{"formula": "D022 GeMn3", "case": "(101)-oriented surface, terminated by half a plane of Mn over Ge", "xc": "r²SCAN", "workfunction [eV]": 3.78}
{"formula": "trigonal FeGeMn", "sg": "P-3m1", "case": "(10-11)-oriented surface, terminated by half a plane of Mn over Fe", "xc": "r²SCAN", "workfunction [eV]": 4.14}
{"formula": "tetragonal Bi2Cu2O2STe", "sg": "P4mm", "case": "(102)-oriented surface, terminated by Cu over O and S, from the bulk band edges", "xc": "HSE06", "EA [eV]": 4.01}
{"formula": "trigonal As2O6Sr", "sg": "P-31m", "case": "oxygen-site carbon (C_O)", "xc": "HSE06", "donor level (+1/0) above Ev [eV]": 3.11, "donor level (+1/0) below Ec [eV]": 2.49}
{"formula": "2H-S2W", "case": "vacant sulfur site (Va_S)", "xc": "r2SCAN+rVV10 with HSE06 band edges", "emission linewidth at 300 K for hole capture by the -1 charge state [eV]": 0.18}
{"formula": "K2Mo2O7", "sg": "P-1", "case": "(001) surface, ending in O over K", "xc": "r²SCAN", "perpendicular relaxation of the outermost oxygen atoms away from the slab's central plane [Å]": 0.02}
{"formula": "La2Ti2O7", "sg": "Cmc21", "case": "(110) surface, ending in O over Ti and O", "xc": "r²SCAN", "tensile surface stress τ averaged over in-plane directions [N/m]": 1.4}
{"formula": "monoclinic ordered CdSiAs0.5P1.5", "sg": "C2", "case": "arsenic-site oxygen (O_As)", "xc": "HSE06", "remark": "further charges may be stable", "transition level (+1/-1) above Ev [eV]": 1.66, "transition level (+1/-1) below Ec [eV]": 0.25}